At the HSE06 ΔSCF on r2SCAN+rVV10 geometries level, a surface Zr atom (bonded to 6 O, and to O of the adsorbate; 1.7 Å below the adsorbate-free surface's top heavy atom) beside reacted CF3COOH (split into C2F3O2 (on Zr) and H (on O)) on hydroxylated m-ZrO2(-111) at a bridging OH coverage of 4.5 nm⁻² (adsorbed at an areal density of 0.75/nm²) (remark: its lab check passed, but had no case like this; its calibration, in a metal, may not carry over; other products may be lower; less sure for a transition metal in a compound) shows a core-level Zr 3d5/2 binding energy (from the vacuum level of the adsorbate-free surface, calibrated to one measured line) of 186.34 eV.